First-principles data

Formula	Space group	Case	Theory	Remark	Result
Mn2CoIn	F-43m	+3.6% biaxial strain in the (001) plane	DFT-PBEsol	doubtful	mass per unit volume 8.628 g cm⁻³; average nearest-neighbor distance ⟨d_NN⟩ 2.611 Å; shortest center-to-vertex distance in the Mn coordination polyhedron 2.611 Å; first-shell Mn bond distance (max.) 2.611 Å; lattice strain Δd/d_0 of the (001) planes -4.048 %
CoRh6Au	P4/mmm	-	DFT-PBEsol	not the ground state	mass per unit volume 13.30 g cm⁻³; average nearest-neighbor distance ⟨d_NN⟩ 2.627 Å; a-axis length 5.383 Å; lattice constant c 3.763 Å; mean bond length between the Au site and its 12 nearest neighbours 2.717 Å